Calculated properties

r²SCAN + Landauer transport gives Si at the Σ7 (21-30)[0001] symmetric tilt grain boundary in hcp Ru (substituting for Ru, 1.64 solute atoms per nm²) (remark: this method missed its lab check on pure metals' clean boundaries; the solute changed the boundary's structure; may not be converged) an excess specific resistance relative to the clean boundary of 0.111 fΩ m², a specific resistance of 0.687 fΩ m², a mean reflection coefficient for electrons of 50.2 % and a Landauer G/A of 0.7308 ×10¹⁵ S/m².